At the r²SCAN level, an O vacancy with added N near the interface of SiO2 on the polar faces of 4H-SiC (0.7 Å into the amorphous SiO2 from interface 2, the C face, (000-1), of 4H-SiC against SiO2) (remark: one site in one model; not checked against measurements) shows a passivation energy (negative if exothermic) relative to molecular N₂, for E_F at the 4H-SiC mid-gap of 0.29 eV and a ΔE_r of passivation by NH₃ releasing 3/2 H₂ (ΔE_r < 0 exothermic), E_F = midgap of 4H-SiC of 1.28 eV.

According to r²SCAN, a copper-on-zinc substitution next to a silicon-on-zinc substitution in B4 zinc oxide (charge +1, C1 symmetry, local vibrational mode: the 5th highest of 6, mostly of atoms other than the defect's Si, in a phonon gap) (remark: its lab check passed, but had no case like this) has a change in harmonic wavenumber when the defect's silicon-28 atom is replaced by silicon-30 of -0.2 1/cm.

At the HSE06 on r2SCAN+rVV10 geometries level, 2H-WS2 (P63/mmc) with Te on 6.25% of the S sites (2.3×10²¹ cm⁻³) (bulk layered crystal, periodic array of neutral dopants, at the undoped r2SCAN+rVV10 lattice, no spin-orbit coupling) (remark: not checked against measurements) shows an electron–dopant scattering potential (rms matrix element × cell volume) for states 1.14 Å⁻¹ apart and 0.01 eV from the band edge of 19 eV Å³.

According to r2SCAN on HSE06 geometries, a zinc-on-gallium substitution next to a zinc-on-gallium substitution in beta-gallium oxide (charge -1, spin 1/2, on the Ga site with 4 O at a mean 1.84 Å and the Ga site with 4 O at a mean 1.84 Å, about Cs symmetry, nucleus: O with 3 Ga at 1.85 to 1.99 Å, 2.55 Å from the atom with the most spin) (remark: in a test radical the isotropic part was over 25% off the all-electron value) has a ¹⁷O A_iso of -29.6 MHz and an axial component of the ¹⁷O hyperfine tensor, (A∥ − A_iso)/2 of -20.4 MHz.

According to rev-vdW-DF2, HCOOH/Ru(10-15) precovered with dmpd at a density of 1.2 nm⁻² (1.69 nm² cell, dmpd: 2,4-dimethylpentadienyl) (remark: this method missed its lab check on clean surfaces; an adsorbed state may be short-lived; the clean surface's cell may differ in width) has an adsorption energy difference from the bare surface (positive if weaker) of 0.07 eV.

According to HISS + one-dimensional multiphonon theory with HSE06 coupling, an iron-on-gallium substitution next to a nitrogen vacancy in wurtzite gallium nitride (M_tot = 5 μ_B at q = +1, M_tot = 4 μ_B at q = 0) (remark: other routes probably dominate; such values missed their lab check badly, and real capture can be far faster) has a hole capture cross-section σ_p at 300 K via direct multiphonon emission, defect charge q = 0 before capture of 8.3e-22 cm².

At the RPBE//rev-vdW-DF2 level, Ir(100) with adsorbed CHCCHCHC (remark: the same calculation in rev-vdW-DF2 missed its lab check) shows a formation energy ΔE_f with respect to gaseous CH₄ and H₂ of 5.70 eV.

According to r2SCAN molecular dynamics, the recoil ejection of O from the surface of fluorinated bixbyite Y2O3(111), with 9.3 F per nm² (O atom 0.35 Å below the topmost atom, with 3 O-Y bonds to the surface, 10.97 eV recoil along the outward surface normal, 1.94 nm² cell, 0 K, single trajectory) has a potential energy change at 4.75 fs of 1.08 eV, a potential energy change at 9.96 fs of 3.50 eV, a potential energy change at 15.02 fs of 5.57 eV, a potential energy change at 22.42 fs of 7.22 eV, a potential energy change at 31.33 fs of 8.09 eV and a potential energy change at 39.61 fs of 8.54 eV.

According to r²SCAN, the 9 O atoms (those within 4 Å of the defect) at an O vacancy (charge 0; the missing O was bonded to 4 In; nearest metals In at 2.0 Å, In at 2.0 Å, In at 2.5 Å, In at 2.6 Å and In at 3.3 Å) in amorphous In-Zn oxide (In:Zn = 2:1) (remark: not checked against measurements; a learned potential made the glass; it may ionize in a larger cell; includes a lasting rearrangement of the glass) has a mean O 1s ΔBE (initial state, same atoms, defective minus defect-free) of 0.38 eV.

At the RPBE//rev-vdW-DF2 level, CH₃CH₂I* → C₂H₅* + I* on Mo(110) already carrying 2.9 × 10¹⁴ (CH₃)₃CN/cm² (slab cell with a surface area of 1.75 nm²) (remark: not checked against measurements) shows a Δ_rE for separately adsorbed species of -1.31 eV.

At the r²SCAN level, a nitrogen-on-oxygen substitution next to a silicon-on-hafnium substitution in polar orthorhombic hafnium oxide (Pca2₁) (charge +3, at a 3-fold site of O, C1 symmetry, local vibrational mode: the highest of 2) shows a kinetic energy distribution (KED) fraction for the N atom in the defect of 0.62, a modal KE fraction (O neighbour, 1.47 Å from defect N) of 0.16, a modal KE fraction (O neighbour, 1.46 Å from defect N) of 0.14 and a kinetic energy distribution (KED) fraction for the Si atom in the defect of 0.06.

According to PBE0-D3(BJ)/SMD//B3LYP-D4, the splitting of Zr(OH)₃-OZr(OH)₃ (model cluster for ZrO₂) at its Zr–O bond by aqueous HF with two etchant molecules taking part (3 additional explicit water molecules, 1 M preassociated etchant, incoming ligand binds to the metal first) (remark: this method missed its lab check; the vibrations don't confirm a saddle; includes the metal's uptake of water; the metal may hold too few waters; forms with a further bridge, which can be much lower, were left out) has a relative free energy of the second transition structure (H transfer) at 25 °C, with the sum of the isolated reactants set to zero of -80.4 kJ/mol.

At the rev-vdW-DF2 level, the reaction NH* → H* + N* on Al/Co-terminated CoAl(110) precovered with 6.6 AlCl per nm² (slab cell with a surface area of 0.91 nm²) (remark: not checked against measurements) shows a Δ_rE for separately adsorbed species of 0.09 eV.

According to DD-PBE0 on HSE06 geometries, Au on Si's site next to Sb on Si's site in diamond cubic Si (Fd-3m) (charge 0, spin 1, about C3v symmetry, nucleus: Sb with 3 Si at 2.52 to 2.53 Å and 1 Au at 2.62 Å, part of the defect, 2.62 Å from the atom with the most spin) (remark: the ground state is unsure) has a ¹²¹Sb nuclear quadrupole coupling constant of 271 MHz and a Voronoi atomic spin population ρ of 0.015 electrons.

According to r2SCAN-D4/SMD//B3LYP-D4, Sc–O bond cleavage in Sc(OH)F(H₂O)-OSc(OH)₂(H₂O) (a cluster model of Sc₂O₃) by OH⁻ in aqueous solution (explicit solvation by 3 extra waters, 1 molar etchant, hydrolytic mechanism) (remark: this method missed its lab check; the change with temperature is unreliable; the metal has fewer neighbors than in many solids, so may react far more easily than its film; the metal may hold too few waters; ωB97M-V's barriers on metals are below measured ones; forms with a further bridge, which can be much lower, were left out) has a log10 k (Eyring, per bond, k in s⁻¹, 80 °C, 1 M etchant) of 8.2.

At the PBEsol on HSE06 geometries level, a tellurium-on-phosphorus substitution next to a gallium vacancy in cubic gallium phosphide (charge -1, spin 1/2, about Cs symmetry, nucleus: Ga with 4 P at 2.35 to 2.38 Å, 2.35 Å from the atom with the most spin) (remark: the isotropic part lacks core polarization) shows a ⁶⁹Ga isotropic hyperfine coupling of -30.4 MHz and a ⁶⁹Ga anisotropic hyperfine parameter b (A∥ = a + 2b) of -0.85 MHz.

According to PBE0-D3(BJ)/SMD//B3LYP-D4, the aqueous cleavage of the Si-H bond of SiH(SiH3)2-H (a cluster model of silicon) by F⁻ (no further explicit waters, etchant at 1 mol/L, associative path) (remark: this method missed its lab check; the change with temperature is unreliable; rough, as its top isn't a saddle; with so few waters the barrier may be far off) has a log10 k (Eyring, per bond, k in s⁻¹, 80 °C, 1 M etchant) of -1.3.

At the r2SCAN+rVV10 level, the reaction Al(CH3)3(g) → Al(CH3)2* + CH3* (dissociative adsorption) at the two atoms of one dimer (bare As and bare As) on clean InAs(001)-β2(2×4) (topmost dimer, cell area 2.96 nm²) (remark: this method missed its lab check on barriers) shows an E_a from the adsorbed state of 1.43 eV, an apparent barrier referenced to separated reactants of 0.41 eV, a barrier for the reverse reaction of 0.53 eV and an E_a,overall (largest energy increase from any state to a later one) of 1.43 eV.

According to ωB97X-D3(BJ), the product complex of the gas-phase ligand exchange MoO2(acac)2 + BCl3 → MoO2(acac)Cl + BCl2OC(CH3)(CHC(CH3)(O)) (singlet; acac: acetylacetonate) has a Mo-O bond length (bond that breaks during the reaction) of 4.31 angstrom, a Mayer bond order (MBO) of the Mo–O bond cleaved during the reaction of 0.00, a B-Cl bond length (bond that breaks during the reaction) of 5.91 angstrom, a Mayer bond order (MBO) of the B–Cl bond cleaved during the reaction of 0.00, a Mo-Cl internuclear distance for the bond formed in going from reactants to products of 2.31 angstrom and a Mo–Cl Mayer BO (bond made in the reaction) of 0.97.

According to DD-RSH-CAM, a palladium interstitial in stibnite antimony trisulfide has a d_min(Pd–S), q = +4 of 2.43 angstrom, a d_min(Pd–S), q = +2 of 2.37 angstrom, a d_min(Pd–S), q = +1 of 2.28 angstrom, a d_min(Pd–S), q = 0 of 2.21 angstrom and a d_min(Pd–S), q = -2 of 2.44 angstrom.

According to r2SCAN+rVV10, an O atom (in a molecule with no bond to the surface; bonded to H and C; accepting 2 H bonds from O, donating an H bond to O) of intact adsorbed tBuOH on α-cristobalite SiO2(101) with 4.9 single silanols per nm² (coverage 0.61 per nm²) has a bond length d(O-H) of 0.98 angstrom, a bond length d(O-C) of 1.46 angstrom, a closest H···acceptor contact distance in hydrogen bonds received from O–H groups of 1.74 angstrom, a d(H···O) of the donated H-bond of 1.85 angstrom and a z coordinate relative to the highest non-hydrogen atom of the slab without adsorbate of 1.0 angstrom.

According to HSE, a hafnium-on-aluminum substitution next to a nitrogen vacancy in wurtzite aluminum nitride (most stable configuration of each charge state) (remark: not checked against measurements) has a defect level E(+1/0) − E_v, hydrostatic strain with ΔV/V₀ = -1.5% of 3.366 eV, a defect level E(+1/0) − E_v, hydrostatic strain with ΔV/V₀ = +1.5% of 3.348 eV, an ε(+1/0) − E_VBM at -2% biaxial (001) strain of 3.449 eV, an ε(+1/0) − E_VBM at +2% biaxial (001) strain of 3.253 eV, a (+1/0) charge transition level above the VBM at -1% strain under uniaxial stress along [100], most favorable defect orientation of 3.380 eV and a (+1/0) charge transition level above the VBM at +1% strain under uniaxial stress along [100], most favorable defect orientation of 3.339 eV.

At the r²SCAN level, an O atom (bonded to 4 In; 2.91 Å from the defect) at an O vacancy with one H 3.9 Å away (charge +1; as H on metal; the missing O was bonded to 1 In and 3 Zn; the metals nearest to the vacant site are Zn at 2.0 Å, Zn at 2.1 Å, Zn at 2.4 Å, In at 2.5 Å and In at 3.0 Å) in amorphous In-Ga-Zn oxide (In:Ga:Zn = 3:1:1) (remark: not checked against measurements; a learned potential made the glass; without the cell's charged background, about 0.2 eV higher per unit of positive charge; with the core hole its sign may differ) shows an O 1s XPS binding energy shift (initial-state approximation) referenced to the mean of all O sites in the defect-free film of 0.54 eV and a change in the atom's initial-state O 1s binding energy on introducing the defect of 0.04 eV.

According to RPBE on rescaled r2SCAN geometries, O bound to the Ti vacancy in Ti₂AlN (P6₃/mmc) (O with 3 Al and 1 Ti neighbors) (remark: not checked against measurements) has an E_b of interstitial O to the vacancy (no ZPE, E_b > 0 for attraction) of 0.25 eV and a trapping energy of interstitial oxygen at the vacancy (positive if trapping is favourable, including r2SCAN zero-point energy) of 0.25 eV.